Calculated properties

formula  symmetry  case  functional  dNN(Re–As) at q = 0 [Å]  Δr(Re) from the lattice site, q = 0 [Å]
cubic InAs  F-43m  Re_In  DD-RSH-CAM  2.41  0.04